Computed values

We ran r2SCAN+D3(BJ) on FrAuS (francium gold sulfide) (Cmcm) and found that its ω<sub>max</sub>(Γ) of the simulation cell is 336.1 cm^-1.
We ran r2SCAN+rVV10 on Ti<sub>4</sub>NbCo<sub>5</sub> intermetallic (P4/mmm) and found that its density of states within about 0.2 eV of the Fermi energy is 0.576 states/eV per atom, its near-E<sub>F</sub> spin polarization is 63.14 % and its maximum local spin moment is 1.551 Bohr magnetons.
When HfTi<sub>3</sub>CN (Amm2) is calculated with HSE (remark: without LO-TO splitting), the highest-frequency Γ mode without LO–TO splitting is 691 cm^-1.
We ran RPA@r2SCAN on Mg2Ga (P63/mmc) and found that its formation enthalpy is -0.04 eV atom⁻¹. As measured, Mg2Ga (P-62c) has a formation enthalpy of -27.2 kJ/mol, or -0.0941 eV/atom (derived from measured fusion and liquid mixing enthalpies, fusion and mixing calorimetry).
We ran r2SCAN+rVV10 on GeSc<sub>2</sub>STe<sub>3</sub> (R3m) (ε<sub>biax</sub> = -0.5% in the (0001) plane) and found that its density of states within about 0.2 eV of the Fermi energy is 0.242 states/eV per atom, its energy difference ΔE with respect to the unstrained lattice is 0.452 meV atom⁻¹ and its average in-plane normal stress (+ tensile, − compressive) is -0.559 GPa.
When Cu2Al2SeS3 (C2) is calculated with GGA-PBEsol, the longitudinal wave speed c<sub>L</sub> in a polycrystal is 5.796 km s⁻¹, the isotropic aggregate V<sub>S</sub> is 2.957 km s⁻¹ and the Debye temperature Θ<sub>D</sub> from the average sound velocity is 371.0 K.
When orthorhombic SiS2 (Ibam) (-1% uniaxial strain along [100]) is calculated with HSE06+D3, the longest center-to-vertex distance in the S coordination polyhedron is 2.125 angstrom and the mean transverse strain ε<sub>trans</sub> is 0.285 %.
We ran rMS-RPBEl on TaPd<sub>3</sub> intermetallic (Pmmn) (fixed TaNi<sub>3</sub> cell) and found that its density of states within about 0.2 eV of the Fermi energy is 0.416 states/eV per atom.